At the transition-state theory on ωB97M-V//r²SCAN+rVV10 level, the reaction Ru(PhEt)(Et-chd) → Ru(PhEt)* + Et-chd (Ru(PhEt)(Et-chd) = (1-ethyl-1,4-cyclohexadiene)(ethylbenzene)ruthenium) on unpassivated a-HfO2 slab without adsorbates (1.19 nm² cell, gas at 10 Pa) (remark: r2SCAN+rVV10 missed its lab check on sticking probabilities; a lower path may exist; crowded by its periodic images; one patch of a glass that a learned potential made) shows a lg(r_net / s⁻¹) per site, competing pathways excluded, T = 150 °C of -4.1, a lg(r_net / s⁻¹) per site, competing pathways excluded, T = 250 °C of -0.4, a lg(r_net / s⁻¹) per site, competing pathways excluded, T = 350 °C of 1.5 and a lg(r_net / s⁻¹) per site, competing pathways excluded, T = 450 °C of 1.5.